DFT results

With r2SCAN+rVV10, we obtain for B₄N₇Sb₃ (space group Cm) (P = 2 GPa) a density of 5.221 g cm⁻³, a mean NN distance of 1.556 angstrom and a mean bond length between the Sb site and its 3 nearest neighbours of 2.158 angstrom.
Calculations on BiMgNa (space group P4/nmm) with HSE yield a calculated band gap of 0.7 eV.
With GGA-PBEsol, we obtain for B₄Co₂FeNi (space group Pm) a heat of formation of -0.4 eV per atom.
With r²SCAN, we obtain for Cu₂FN (space group P4̄m2) (P = 10 GPa) a volume change of -7.423 %.